Simulation summary

low quartz (silicon dioxide) | non-SCC DFTB (tight binding) | energy relative to the P21 structure: -6.42 meV/atom
wurtzite SiGe (P63mc) | r2SCAN+SOC (remark: doubtful: it includes the strain energy of another functional's geometry) | energy relative to the P21 structure: 17.00 meV/atom
HfZrO4 (hafnium zirconate) (I41/a) | LDA (remark: doubtful: it includes the strain energy of another functional's geometry) | energy relative to the P21 structure: 31.30 meV/atom